C5H5BrIN (P21/m) was studied in HSE06+D3, where its calculated direct band gap equals 3.163 eV.

Re5Ag3 (Cmm2) was studied in rMS-RPBEl, where its density of states N(E) averaged over approximately E_F ± 0.2 eV equals 0.759 states/eV per atom.

Within r2SCAN, the strontium ruthenium sulfide Sr2RuS4 (I4/mmm) is found to have a V/N of 22.8 Å^3/atom.

ZnWO4 (P2/c) was studied in SOGGA11-X, where its calculated energy gap equals 6.46 eV.

Within GFN1-xTB (tight binding), Ga2Al4P5As (Cm) (remark: without LO-TO splitting) is found to have a highest-frequency Γ mode without LO–TO splitting of 400 cm-1.

Within r2SCAN, CuAl8 (I4/mmm) (+1% biaxial strain in the (001) plane) is found to have a V/N of 15.6 Å^3/atom.

the Co-Pd compound CoPd3 (P4/nmm) was studied in PBEsol (remark: doubtful), where its highest spin moment of any atom equals 1.833 Bohr magnetons. In the lab, CoPd3 (phase not stated) shows an ordered moment of 2 μB (for Co, neutron diffraction).

Within optB88-vdW, LaFeGe3 (I4mm) is found to have a density of states N(E) averaged over approximately E_F ± 0.2 eV of 0.542 states/eV per atom.

Within SevenNet-0 (machine-learned potential), the calcium cobalt fluoride CaCoF5 (Immm) is found to have a V/N of 14.7 Å^3/atom.

SiSb3 (R-3m) was studied in PBEsol, where its density of states N(E) averaged over approximately E_F ± 0.2 eV equals 0.405 states/eV per atom.

the radium oxide RaO (P63/mmc) was studied in HSE06, where its compression modulus equals 66 GPa.

the Mn-Al compound Mn2Al (I4/mmm) was studied in PBEsol, where its density of states N(E) averaged over approximately E_F ± 0.2 eV equals 0.869 states/eV per atom, its mean Fermi speed equals 2.218 10⁵ m/s, its isotropic shear modulus μ (Hill approximation) equals 142.8 GPa, its polycrystalline Young's modulus (Hill) equals 353.8 GPa, its elastic stiffness constant C11 equals 396.3 GPa and its elastic stiffness constant C12 equals 120.9 GPa.

Y4CoPtPd (P2/m) was studied in SevenNet-l3i5 (machine-learned potential), where its V/N equals 23.5 Å^3/atom.

Within r2SCAN+D3(BJ), Sn3Se4Te2 (P3m1) is found to have a density of states N(E) averaged over approximately E_F ± 0.2 eV of 0.470 states/eV per atom.

Within LDA, ordered InAs0.5P0.5 (P4/nmm) is found to have a density of states N(E) averaged over approximately E_F ± 0.4 eV of 0.471 states/eV per atom.

Within HSEsol, Cr6SnSi (R-3) is found to have a calculated energy gap of 0.00 eV.